| Compound | Symmetry | Case | Theory | Result |
|---|---|---|---|---|
| Cu14Ni2Te15 | Pm, no. 6 | (001) face, slab: large | learned potential, on a structure that it relaxed and DFT didn't | MLIP adsorption energy of H (MLIP-relaxed structure, no DFT relaxation) -0.37 eV; MLIP adsorption energy of S (MLIP-relaxed structure, no DFT relaxation) -1.79 eV; hydrogen adsorption energy minus sulfur adsorption energy from a machine-learning force field (MLFF), on an MLFF-optimised structure not optimised by DFT 1.42 eV |
| YZr4C4N | I4/mmm, no. 139 | (001) face | learned potential, on a structure that it relaxed and DFT didn't | MLIP adsorption energy of H (MLIP-relaxed structure, no DFT relaxation) -0.68 eV; MLIP adsorption energy of N (MLIP-relaxed structure, no DFT relaxation) -0.15 eV; hydrogen adsorption energy minus nitrogen adsorption energy from a machine-learning force field (MLFF), on an MLFF-optimised structure not optimised by DFT -0.53 eV |
| InSbO4 (indium antimonate) | I41md, no. 109 | (100) face | learned potential, on a structure that it relaxed and DFT didn't | MLIP adsorption energy of H (MLIP-relaxed structure, no DFT relaxation) -1.45 eV |
| Ba4La12Ni16Sn29Sb3 | Cmm2, no. 35 | (001) face, slab: large | learned potential, on a structure that it relaxed and DFT didn't | MLIP adsorption energy of H (MLIP-relaxed structure, no DFT relaxation) -0.22 eV; CO adsorption energy E_ads by machine-learned force field (MLFF-optimised geometry, not re-optimised with DFT) -0.29 eV; H adsorption energy minus CO adsorption energy from a machine-learned potential (geometry optimised with that potential, not DFT) 0.08 eV |